DFT results

[PET-OMat-S+D3(BJ) (machine-learned potential)] ordered GaTe0.5Se0.5 (P3m1): lowest optical phonon frequency at Γ (imaginary shown as negative) = 19.74 cm⁻¹
[r2SCAN+D3(BJ)] ordered InTe0.5Se0.25S0.25 (Cm), sheet, 1 layer (remark: doubtful: it includes the strain energy of another functional's geometry): E_form = -0.49 eV per atom
[DFT (PBEsol)] Cd6S3Se2Te (Cm): a = 15.74 Å, cell length b = 4.268 Å, lattice constant c = 10.14 Å
[HSE06 hybrid DFT] CrPt3Se8 (P2/m), sheet, 2 layers (remark: doubtful: this k-mesh is coarse for a metal): electron work function = 5.82 eV
[DFT-LDA] CoAg, (11-20) film, about 8 Å thick ({110} on the underlying cubic axes), with Rh for the outermost Ag: net spin moment = 1.08 μB per atom
[PET-OMat-S (machine-learned potential)] ordered FeSe0.125S0.125Te0.75 (Amm2): volume = 22.1 Å³ per atom
[DFT (PBEsol)] FeCo2Ni2(1 0 0) slab (C2/m), 10.6 Å film: net spin moment = 1.48 μB per atom
[DFT (PBEsol)] boron suboxide (R-3m), N on the O site (N_O), 25% N (remark: doubtful: the moment doesn't fit the electron count, so bands are partly filled on this k-mesh): calculated largest E_g near the Fermi energy = 1.366 eV, calculated electronic gap between occupied and empty levels = 0.000 eV
[rev-vdW-DF2] 2H-tungsten telluride (P63/mmc): effective mass of electrons = 0.42 m_e
[DFT (PBE)] TaMo7N8 (P3m1), neutral Mo vacancy (site 3 of 3), 32-atom cell: electronic density of states near the Fermi level (within about 0.4 eV) = 0.454 states/eV per atom
[DFT-LDA] ordered SnZr0.5Ti0.5O3 (R3m), Hf on the Zr site (Hf_Zr), 1 in 4: calculated largest E_g near the Fermi energy = 2.131 eV, calculated electronic gap between occupied and empty levels = 2.131 eV
[r2SCAN meta-GGA] ordered Hg0.5Zn0.5S0.5Se0.5(11-20) slab (P3m1), 8.1 Å film: calculated electronic band gap = 1.74 eV